Q: What does LAK on r2SCAN geometries give for an O atom (bonded to 2 In and 1 Ga; 1.64 Å from the defect) at interstitial H (charge +1; as a hydroxyl; nearest metals Ga at 2.3 Å, In at 2.4 Å, Ga at 2.6 Å, In at 3.0 Å and In at 3.4 Å) in amorphous In-Ga-O with In:Ga = 2:1 (remark: such values missed their lab check; a learned potential made the glass; the sign means little, as η is near 1)?
A: The ¹⁷O quadrupolar coupling constant C_Q is 2.30 MHz.

Q: What does r²SCAN give for an O atom (bonded to 2 Ga and 2 Zn; 2.87 Å from the defect) at an O vacancy (charge +2; the missing O was bonded to 1 Ga and 2 Zn; nearest metals Ga at 2.2 Å, Zn at 2.4 Å, Zn at 2.6 Å, Ga at 3.2 Å and Ga at 3.5 Å) in amorphous In-Ga-Zn oxide (In:Ga:Zn = 1:4:1) (remark: such values missed their lab check; a learned potential made the glass; includes a lasting rearrangement of the glass)?
A: The ¹⁷O quadrupolar coupling constant C_Q is 3.45 MHz and the quadrupole asymmetry parameter η is 0.65.